First-principles data

crystal & case & theory & remark & lower limit for the imaginary reaction-coordinate frequency of the activated complex [cm^-1] \\
\hline
α-cristobalite SiO2(101) slab with 4.9 single Si–OH groups per square nanometer of surface & reaction O-SnCl3* + H2O → O-SnCl2(OH)* + HCl (co-reactant's ligand exchange; following O-H* + SnCl4 → O-SnCl3* + HCl; the grafted Sn is bonded to one O of the surface), in-plane supercell area of 1.63 nm² & r2SCAN+rVV10 & so low a frequency is only rough & 46 \\